Computed values

BaNi2Al5 in Immm, (011) surface, ending in Ba over Al; r2SCAN; work function: 1.89 eV
Li-Al-Sn compound Li₉Al₄Sn₅ in P-3m1, (0001) face, half a layer of Li termination above Sn; r2SCAN; work function: 3.48 eV
Mn-Co compound Mn₅Co₃ in Cmmm, (100) face, Mn₂Co₂ termination above Mn₃Co; r2SCAN; work function: 4.44 eV
(10-1) Ge₂SbS₃ surface in P2₁/m, S termination above 2 S; r2SCAN+rVV10; work function: 5.28 eV
La-Ni-Sn compound La₄NiSn₈ in Pmm2, (001) face, Sn termination above La; r2SCAN; work function: 3.59 eV
SmMo6S8 in R-3, (01-12) surface, ending in half a plane of S over Mo; r2SCAN; work function: 5.13 eV
ZrMnP (zirconium manganese phosphide) in Pnma, (210) face, P termination above Zr; r2SCAN; work function: 3.96 eV
VMoC (vanadium molybdenum carbide) in P3m1, (0001) face, Mo termination above C; r2SCAN; work function: 4.65 eV
La5Si2P2 in Cmce, (110) surface, ending in La over La and Si; r2SCAN+rVV10; work function: 2.57 eV
Ba₄Ir₂O₉ (barium iridium oxide) in P-3m1, (0001) face, half a layer of Ba termination above BaO₃; r2SCAN; work function: 1.38 eV
Ta3Cr3C in Fd-3m, (100) surface, ending in 4 Ta over Ta; r2SCAN; work function: 3.90 eV
Pt-Al compound Pt₈Al₂₁ in I4₁/a, (110) face, Al termination above Pt, Al, 2 Al (out of 3 Al) and Pt; r2SCAN; work function: 4.25 eV
SmRu₂Ge₂ (samarium ruthenium germanide) in I4/mmm, (001) face, Sm termination above Ge; r2SCAN; work function: 2.26 eV
TbZrSb (terbium zirconium antimonide) in I4/mmm, (101) face, half a layer of Tb termination above Sb; r2SCAN+rVV10; work function: 3.50 eV
Sm-Rh-In compound SmRhIn in P-62m, (10-10) face, Sm termination above Rh; r2SCAN; work function: 3.11 eV
V4As3 in C2/m, (10-1) surface, ending in As over V and VAs; r2SCAN; work function: 4.61 eV